| formula | space group | method | result |
|---|---|---|---|
| BaSrZn2Sn2 | P-3m1 | HSE | N(E) within ~0.2 eV of EF 0.149 states/eV per atom; G_VRH 31.11 GPa; Young's modulus E in the Hill approximation 73.75 GPa; elastic stiffness c11 101.4 GPa; elastic stiffness c12 19.05 GPa; elastic stiffness c13 20.12 GPa |
| tetragonal Mg5ZnSe | P4/mmm | DFT-LDA | E_f -0.16 eV atom⁻¹ |